First-principles data

With PET-OMat-S (machine-learned potential), we obtain for BaAg₂SnSe₄(001) [I222] (4.3 Å thick) a surface energy of 0.22 J/m2.
Calculations on MoRu(112̄0) [P6̄m2] (8.2 Å thick) with DFT-r2SCAN yield a work function of 4.15 eV.